When an In atom (neighbours O at 2.16, 2.16, 2.22 and 2.34 Å; H at 1.74 Å; nearest metal In at 3.15 Å; 1.74 Å from the defect) at an O vacancy holding one H (charge +1; as H on metal; the missing O was bonded to 1 In and 2 Ga; nearest metals In at 1.9 Å, Ga at 2.4 Å, Ga at 2.7 Å, Zn at 3.2 Å and Zn at 3.3 Å) in amorphous In-Ga-Zn-O (In:Ga:Zn = 2:1:1) is calculated with r²SCAN ΔSCF (remark: not checked against measurements; a learned potential made the glass; without the cell's charged background, about 0.2 eV higher per unit of positive charge), the In 3d core-level shift (CLS) from the mean In binding energy in the pristine film is 0.03 eV.
When an In atom (neighbours O at 2.11, 2.11, 2.20, 2.21 and 2.53 Å; H at 1.79 Å; nearest metal Ga at 3.32 Å; 1.79 Å from the defect) at an O vacancy holding one H (charge -1; as H on metal; the missing O was bonded to 3 In; nearest metals In at 1.7 Å, In at 2.1 Å, In at 2.3 Å, Ga at 3.0 Å and Zn at 3.1 Å) in amorphous In-Ga-Zn-O (In:Ga:Zn = 4:2:3) is calculated with LAK ΔSCF on r²SCAN geometries (remark: not checked against measurements; a learned potential made the glass; it may ionize in a larger cell; metals trap two of the electrons, and in HSE06 such forms are almost never as stable as charge +1; without the cell's charged background, about 0.2 eV higher per unit of positive charge), the In 3d core-level shift (CLS) from the mean In binding energy in the pristine film is -0.04 eV.
We ran LAK ΔSCF on r²SCAN geometries on an In atom (with a share of the trapped electrons; neighbours O at 2.06, 2.33, 2.33 and 2.45 Å; nearest metal Zn at 2.68 Å; 4.58 Å from the defect) at interstitial H (charge -1; as a hydroxyl; nearest metals Zn at 2.1 Å, Ga at 2.4 Å, In at 2.5 Å, Zn at 2.6 Å and Zn at 2.7 Å) in amorphous form of InGaZnO4 (remark: not checked against measurements; a learned potential made the glass; metals trap two of the electrons, and in HSE06 such forms are almost never as stable as charge +1; includes a lasting rearrangement of the glass; without the cell's charged background, about 0.2 eV higher per unit of positive charge) and found that its In 3d core-level shift (CLS) from the mean In binding energy in the pristine film is -0.43 eV.
When C on As's site next to C on As's site in CuAu-I ordered InGaAs2 (P-4m2) (In and Ga in alternate (001) planes (the real alloy is mostly random), charge +2, atom: In with 2 C at 2.64 to 3.11 Å, 2 As at 2.70 to 2.80 Å and 1 In at 3.07 Å, 2.0 Å from the defect) is calculated with HSE06 ΔSCF on r²SCAN geometries (remark: such values missed their lab check, which had only other elements; one k-point can split like atoms by about 0.3 eV), the In 3d core-level shift relative to the perfect crystal is 0.81 eV.
When an In atom (neighbours O at 2.03, 2.11, 2.15, 2.27, 2.44 and 2.52 Å; nearest metal Zn at 3.27 Å; 2.04 Å from the defect) at an O vacancy (charge +2; the missing O was bonded to 3 In and 2 Zn; nearest metals In at 2.0 Å, In at 2.4 Å, Zn at 2.5 Å, Zn at 2.7 Å and In at 2.7 Å) in amorphous In-Zn oxide (In:Zn = 1:1) is calculated with r²SCAN ΔSCF (remark: not checked against measurements; a learned potential made the glass; without the cell's charged background, about 0.2 eV higher per unit of positive charge), the In 3d core-level shift (CLS) from the mean In binding energy in the pristine film is 0.28 eV.
When an In atom (neighbours O at 2.03, 2.09, 2.13, 2.19 and 2.30 Å; nearest metal Ga at 2.83 Å; 2.17 Å from the defect) at an O vacancy (charge +2; the missing O was bonded to 1 In and 2 Ga; nearest metals In at 2.2 Å, Ga at 2.7 Å, Ga at 2.8 Å, In at 3.3 Å and Ga at 3.5 Å) in amorphous In-Ga-Zn-O (In:Ga:Zn = 1:4:1) is calculated with HSE06 ΔSCF on r²SCAN geometries (remark: not checked against measurements; a learned potential made the glass; without the cell's charged background, about 0.2 eV higher per unit of positive charge), the In 3d core-level shift (CLS) from the mean In binding energy in the pristine film is 0.47 eV.
We ran r²SCAN ΔSCF on an In atom (neighbours O at 2.11, 2.15, 2.17, 2.21 and 2.25 Å; H at 1.93 Å; nearest metal In at 3.23 Å; 1.93 Å from the defect) at an O vacancy holding two H (charge +2; as one H on metal and a hydroxyl; the missing O was bonded to 4 In; nearest metals In at 1.9 Å, In at 2.2 Å, In at 2.3 Å, In at 2.5 Å and In at 3.7 Å) in amorphous form of In2O3 (remark: not checked against measurements; a learned potential made the glass; without the cell's charged background, about 0.2 eV higher per unit of positive charge) and found that its In 3d core-level shift (CLS) from the mean In binding energy in the pristine film is 0.06 eV.
We ran r²SCAN ΔSCF on an In atom (neighbours O at 2.07, 2.12, 2.13, 2.14, 2.26 and 2.64 Å; nearest metal Ga at 3.03 Å; 2.43 Å from the defect) at interstitial H (charge +1; as a hydroxyl; nearest metals In at 2.4 Å, Ga at 2.5 Å, In at 2.6 Å, Ga at 3.0 Å and Ga at 3.4 Å) in amorphous In-Ga oxide (In:Ga = 1:5) (remark: not checked against measurements; a learned potential made the glass; without the cell's charged background, about 0.2 eV higher per unit of positive charge) and found that its In 3d core-level shift (CLS) from the mean In binding energy in the pristine film is 0.00 eV.
When an In atom (neighbours O at 2.12, 2.15, 2.20, 2.21 and 2.30 Å; nearest metal In at 3.16 Å; 3.34 Å from the defect) at an O vacancy (charge +2; the missing O was bonded to 3 In; nearest metals In at 2.0 Å, In at 2.3 Å, In at 2.7 Å, In at 3.2 Å and In at 3.3 Å) in amorphous indium zinc oxide with an atomic In:Zn ratio of 5:1 is calculated with HSE06 ΔSCF on r²SCAN geometries (remark: not checked against measurements; a learned potential made the glass; without the cell's charged background, about 0.2 eV higher per unit of positive charge), the In 3d core-level shift (CLS) from the mean In binding energy in the pristine film is 0.55 eV.
When an In atom (neighbours O at 2.17, 2.19, 2.22, 2.23, 2.23, 2.41 and 2.44 Å; nearest metal In at 3.26 Å; 2.81 Å from the defect) at interstitial H (charge +1; as a hydroxyl; nearest metals In at 2.7 Å, In at 2.8 Å, In at 2.8 Å, Ga at 3.0 Å and In at 3.2 Å) in amorphous In-Ga oxide (In:Ga = 3:1) is calculated with LAK ΔSCF on r²SCAN geometries (remark: not checked against measurements; a learned potential made the glass; includes a lasting rearrangement of the glass; without the cell's charged background, about 0.2 eV higher per unit of positive charge), the In 3d core-level shift (CLS) from the mean In binding energy in the pristine film is -0.03 eV.
When an In atom (neighbours O at 2.13, 2.22, 2.25, 2.26 and 2.31 Å; H at 1.89 Å; nearest metal Zn at 3.15 Å; 1.89 Å from the defect) at interstitial H (charge -1; as H on metal; nearest metals In at 1.9 Å, In at 2.0 Å, In at 2.2 Å, Zn at 2.9 Å and In at 3.5 Å) in amorphous In-Ga-Zn-O (In:Ga:Zn = 5:1:6) is calculated with LAK ΔSCF on r²SCAN geometries (remark: not checked against measurements; a learned potential made the glass; usually not the lowest form at this charge; includes a lasting rearrangement of the glass; without the cell's charged background, about 0.2 eV higher per unit of positive charge), the In 3d core-level shift (CLS) from the mean In binding energy in the pristine film is 0.14 eV.
We ran HSE06 ΔSCF on r²SCAN geometries on an In atom (with a share of the trapped electrons; neighbours O at 2.15, 2.15, 2.17 and 2.20 Å; nearest metal Zn at 2.73 Å; 1.88 Å from the defect) at an O vacancy (charge 0; the missing O was bonded to 1 In, 1 Ga and 2 Zn; nearest metals Zn at 1.5 Å, Ga at 1.7 Å, In at 1.9 Å, Zn at 2.6 Å and Zn at 3.6 Å) in amorphous In-Ga-Zn-O (In:Ga:Zn = 2:1:2) (remark: not checked against measurements; a learned potential made the glass) and found that its In 3d core-level shift (CLS) from the mean In binding energy in the pristine film is -0.20 eV.
When an In atom (neighbours O at 2.06, 2.08, 2.12 and 2.25 Å; H at 1.81 Å; nearest metal In at 3.14 Å; 1.81 Å from the defect) at an O vacancy holding one H (charge -1; as H on metal; the missing O was bonded to 4 In; nearest metals In at 2.2 Å, In at 2.2 Å, In at 2.2 Å, In at 2.3 Å and In at 3.6 Å) in amorphous In-Ga-Zn-O (In:Ga:Zn = 10:1:1) is calculated with HSE06 ΔSCF on r²SCAN geometries (remark: not checked against measurements; a learned potential made the glass; it may ionize in a larger cell; metals trap two of the electrons, and in HSE06 such forms are almost never as stable as charge +1; without the cell's charged background, about 0.2 eV higher per unit of positive charge), the In 3d core-level shift (CLS) from the mean In binding energy in the pristine film is 0.00 eV.
We ran HSE06 ΔSCF on an In atom (bonded to 4 O at 2.08 to 2.16 Å and 1 F at 2.30 Å; bonded to the added F; 0.6 Å into the amorphous Al2O3 from the interface) at an O vacancy with added F (charge +1; 2.3 Å into the amorphous Al2O3 from the interface) in a stack of amorphous Al2O3 film on amorphous InGaZnO4 (remark: atoms' shifts narrowly missed their lab check; one small model of the interface) and found that its In 3d core-level shift relative to the same atom in the defect-free structure is 0.45 eV.
We ran HSE06 ΔSCF on r²SCAN geometries on an In atom (with a share of the trapped electrons; neighbours O at 2.15, 2.21, 2.24 and 2.35 Å; nearest metal Ga at 2.71 Å; 4.44 Å from the defect) at an O vacancy holding one H (charge -1; as H on metal; the missing O was bonded to 2 In and 2 Ga; nearest metals Ga at 1.8 Å, Ga at 2.2 Å, In at 2.3 Å, In at 2.3 Å and Ga at 3.4 Å) in amorphous In-Ga-Zn oxide (In:Ga:Zn = 4:1:1) (remark: not checked against measurements; a learned potential made the glass; the structure isn't a minimum in HSE06; it may ionize in a larger cell; metals trap two of the electrons, and in HSE06 such forms are almost never as stable as charge +1; without the cell's charged background, about 0.2 eV higher per unit of positive charge) and found that its In 3d core-level shift (CLS) from the mean In binding energy in the pristine film is -0.32 eV.
We ran LAK ΔSCF on r²SCAN geometries on an In atom (neighbours O at 2.10, 2.12, 2.13, 2.20 and 2.23 Å; nearest metal Zn at 2.87 Å; 2.47 Å from the defect) at interstitial H (charge +1; as a hydroxyl; nearest metals In at 2.5 Å, Zn at 2.6 Å, In at 2.8 Å, In at 2.8 Å and Zn at 2.8 Å) in amorphous In-Ga-Zn oxide (In:Ga:Zn = 3:1:1) (remark: not checked against measurements; a learned potential made the glass; includes a lasting rearrangement of the glass; without the cell's charged background, about 0.2 eV higher per unit of positive charge) and found that its In 3d core-level shift (CLS) from the mean In binding energy in the pristine film is 0.32 eV.